Computed values

gas-phase reaction MoO2Cl2 + C6H5OH → MoO(OC6H5)(OH)Cl2, second reactant: a molecular model of a phenolic hydroxyl; surface modeled: an oxidised carbon mask, or a resist
functional: PBE0-D3(BJ)//ωB97X-D3(BJ)
remark: not checked against measurements
ΔH of reaction at 298 K: -26.7 kJ/mol

gas-phase abstraction reaction of WBr5 with SiH3 to give WBr4 and SiH3Br
functional: PBE0-D3(BJ)//ωB97X-D3(BJ)
remark: the same calculation in ωB97M-V missed its lab check on transition metals' reaction enthalpies; strong spin-orbit coupling is left out
ΔH of reaction at 298 K: -195.9 kJ/mol

the gas-phase reaction TiCp2(OtBu)2 → TiCp2(OH)(OtBu) + Me2C=CH2
functional: ωB97M(2)//PBE0-D3(BJ)
remark: not checked against measurements
enthalpy change of the reaction at 298 K: 63.5 kJ/mol

gas-phase ligand-exchange reaction TaF5 + SiH3N(CH3)2 → Ta(N(CH3)2)F4 + SiH3F
functional: CCSD(T)//ωB97X-D3(BJ)
remark: not checked against measurements
ΔH of reaction at 298 K: -38.4 kJ/mol

gas-phase oxidative addition Ru(chd)(CO)2 + NH3 → RuH(NH2)(chd)(CO)2, chd: 1,3-cyclohexadiene
functional: r2SCAN-D4//ωB97X-D3(BJ)
remark: the same calculation in ωB97M-V missed its lab check on transition metals' reaction enthalpies
ΔH of reaction at 298 K: 5.7 kJ/mol

gas-phase reaction Hf(N(CH3)2)3Cp → Hf(CH3NCH2)(N(CH3)2)Cp + HN(CH3)2
functional: rev-vdW-DF2//PBE0-D3(BJ)
remark: not checked against measurements
molar reaction enthalpy at 298 K: 212.7 kJ/mol

the gas-phase reaction Al(CH3)BrCl → Al(CH3)Br + Cl
functional: rev-vdW-DF2//PBE0-D3(BJ)
remark: not checked against measurements
molar reaction enthalpy at 298 K: 473.7 kJ/mol

homogeneous gas-phase silylation step Al(CH3)2Cl + Si2H6 → Al(SiH3)(CH3)Cl + SiH3CH3
functional: PW6B95-D3(BJ)//ωB97X-D3(BJ)
remark: not checked against measurements
ΔH of reaction at 298 K: 3.7 kJ/mol

the gas-phase protolysis Ni(CH2CHCH2)2 + N2H4 → Ni(CH2CHCH2)(NH2NH) + CH3CHCH2
functional: PBE0-D3(BJ)//ωB97X-D3(BJ)
remark: the same calculation in ωB97M-V missed its lab check on transition metals' reaction enthalpies
ΔH of reaction at 298 K: 14.9 kJ/mol

gas-phase reaction SnMe3(NiPr2) → SnMe3(NHiPr) + propene
functional: ωB97M-V//PBE0-D3(BJ)
remark: not checked against measurements
enthalpy change of the reaction at 298 K: 62.9 kJ/mol
G(products) − G(reactants) at 298 K and 1 bar: 5 kJ/mol
G(products) − G(reactants) at 500 K and 1 bar: -34 kJ/mol
G(products) − G(reactants) at 700 K and 1 bar: -72 kJ/mol

protonolysis reaction MoO2Cl2(g) + N2H4(g) → MoO2(NH2NH)Cl(g) + HCl(g)
functional: ωB97M-V//ωB97X-D3(BJ)
remark: this method missed its lab check on transition metals' reaction enthalpies
ΔH of reaction at 298 K: 11.4 kJ/mol
ΔGr at 1 bar and 100 °C: 17.4 kJ/mol
ΔGr at 1 bar and 200 °C: 18.7 kJ/mol
ΔGr at 1 bar and 300 °C: 19.9 kJ/mol
ΔGr at 1 bar and 400 °C: 20.9 kJ/mol

gas-phase abstraction Ir(MeCp)(chd) + NH2 → Ir(cyclo[CH2CHCHCHCHCH])(MeCp) + NH3, chd: 1,3-cyclohexadiene
functional: PW6B95-D3(BJ)//ωB97X-D3(BJ)
remark: the same calculation in ωB97M-V missed its lab check on transition metals' reaction enthalpies
ΔH of reaction at 298 K: -78.4 kJ/mol

gas-phase reaction Ge(OEt)2 → GeH(OEt) + MeCHO
functional: ωB97M-V//PBE0-D3(BJ)
remark: not checked against measurements
enthalpy change of the reaction at 298 K: 168.3 kJ/mol
G(products) − G(reactants) at 298 K and 1 bar: 116 kJ/mol
G(products) − G(reactants) at 500 K and 1 bar: 79 kJ/mol
G(products) − G(reactants) at 700 K and 1 bar: 41 kJ/mol

gas-phase reaction CO2 → CO + O
functional: rev-vdW-DF2//PBE0-D3(BJ)
remark: not checked against measurements
molar reaction enthalpy at 298 K: 592.2 kJ/mol

the gas-phase reaction AlMe2(OiPr) + NH3 → AlMe(NH2)(OiPr) + CH4
functional: ωB97M-V//PBE0-D3(BJ)
remark: not checked against measurements
enthalpy change of the reaction at 298 K: -91.7 kJ/mol
G(products) − G(reactants) at 298 K and 1 bar: -87 kJ/mol
G(products) − G(reactants) at 500 K and 1 bar: -85 kJ/mol
G(products) − G(reactants) at 700 K and 1 bar: -84 kJ/mol

protonolysis reaction ScBr3(g) + HCOOH(g) → Sc(HCOO)Br2(g) + HBr(g)
functional: r2SCAN-D4//ωB97X-D3(BJ)
remark: the same calculation in ωB97M-V missed its lab check on transition metals' reaction enthalpies
ΔH of reaction at 298 K: -57.0 kJ/mol

the gas-phase reaction Al(tBu)3 + H2O → Al(tBu)2(OH) + isobutane
functional: ωB97M(2)//PBE0-D3(BJ)
remark: not checked against measurements
enthalpy change of the reaction at 298 K: -172.7 kJ/mol

the gas-phase reaction Pt(CH3)3Cp → Pt(CH3)Cp + C2H6
functional: CCSD(T)//PBE0-D3(BJ)
remark: not checked against measurements; a ground state's spin is unsure
molar reaction enthalpy at 298 K: 96.8 kJ/mol

homogeneous gas reaction MoO2I2 + CH3OH → Mo(OHCH2O)(OH)I2 (addition route)
functional: PW6B95-D3(BJ)//ωB97X-D3(BJ)
remark: not checked against measurements
ΔH of reaction at 298 K: 14.6 kJ/mol

gas-phase reaction Ti(OMe)3(OiPr) → Ti(OH)(OMe)3 + propene
functional: ωB97M-V//PBE0-D3(BJ)
remark: not checked against measurements
enthalpy change of the reaction at 298 K: 69.4 kJ/mol
G(products) − G(reactants) at 298 K and 1 bar: 15 kJ/mol
G(products) − G(reactants) at 500 K and 1 bar: -24 kJ/mol
G(products) − G(reactants) at 700 K and 1 bar: -64 kJ/mol

gas-phase reaction Zr(N(CH3)2)3Cp → Zr(N(CH3)2)3 + Cp
functional: optB88-vdW//PBE0-D3(BJ)
remark: not checked against measurements
molar reaction enthalpy at 298 K: 383.1 kJ/mol

the gas-phase reaction AsH2(tBu) → AsH3 + Me2C=CH2
functional: r2SCAN-D4//PBE0-D3(BJ)
remark: not checked against measurements
enthalpy change of the reaction at 298 K: 80.1 kJ/mol

gas-phase reaction Al(N(CH3)2)2(CH3O) → AlH(N(CH3)2)(CH3O) + CH3NCH2
functional: ωB97M(2)//PBE0-D3(BJ)
remark: not checked against measurements
molar reaction enthalpy at 298 K: 160.6 kJ/mol

gas-phase reaction MoF6 → MoF5 + F
functional: ωB97M(2)//PBE0-D3(BJ)
molar reaction enthalpy at 298 K: 365.6 kJ/mol

gas-phase reaction Ir(Me-amd)(cod) + NH3 → Ir(NH2)(cod) + HMe-amd, Me-amd: N,N'-dimethylacetamidinato, cod: 1,5-cyclooctadiene
functional: ωB97M-V//PBE0-D3(BJ)
remark: not checked against measurements; a species has a lower, rearranged form
enthalpy change of the reaction at 298 K: 153.6 kJ/mol
G(products) − G(reactants) at 298 K and 1 bar: 141 kJ/mol
G(products) − G(reactants) at 500 K and 1 bar: 130 kJ/mol
G(products) − G(reactants) at 700 K and 1 bar: 118 kJ/mol

gas-phase reaction CH2CHCHCH2 → CH2CCCH2 + H2
functional: CCSD(T)//PBE0-D3(BJ)
remark: not checked against measurements
molar reaction enthalpy at 298 K: 212.4 kJ/mol

homogeneous gas-phase silylation step MoO2I2 + Si2H6 → MoO2(SiH3)I + SiH3I
functional: r2SCAN-D4//ωB97X-D3(BJ)
remark: not checked against measurements; a species has a lower, rearranged form
ΔH of reaction at 298 K: 50.1 kJ/mol

gas-phase reaction Ru(EtCp)Et(CO)2 → Ru(EtCp)H(CO)2 + C2H4
functional: CCSD(T)//PBE0-D3(BJ)
remark: not checked against measurements
enthalpy change of the reaction at 298 K: 61.3 kJ/mol

gas-phase reaction Al(N(CH3)2)2(MeCp) → Al(cyclo[C(CH2)CHCHCHCH])(N(CH3)2) + HN(CH3)2
functional: r2SCAN+rVV10//PBE0-D3(BJ)
remark: not checked against measurements
molar reaction enthalpy at 298 K: 227.4 kJ/mol

gas-phase reaction In(OEt)3 + H2S → In(OEt)2(SH) + EtOH
functional: ωB97M-V//PBE0-D3(BJ)
remark: not checked against measurements
enthalpy change of the reaction at 298 K: -61.1 kJ/mol
G(products) − G(reactants) at 298 K and 1 bar: -68 kJ/mol
G(products) − G(reactants) at 500 K and 1 bar: -74 kJ/mol
G(products) − G(reactants) at 700 K and 1 bar: -80 kJ/mol

gas-phase reaction Hf(iPr)(OMe)3 → HfH(OMe)3 + propene
functional: CCSD(T)//PBE0-D3(BJ)
remark: not checked against measurements
enthalpy change of the reaction at 298 K: 97.9 kJ/mol

gas-phase reaction Zr(NEtMe)(OMe)3 → ZrH(OMe)3 + MeN=CHMe
functional: ωB97M-V//PBE0-D3(BJ)
remark: not checked against measurements
enthalpy change of the reaction at 298 K: 167.2 kJ/mol
G(products) − G(reactants) at 298 K and 1 bar: 116 kJ/mol
G(products) − G(reactants) at 500 K and 1 bar: 78 kJ/mol
G(products) − G(reactants) at 700 K and 1 bar: 40 kJ/mol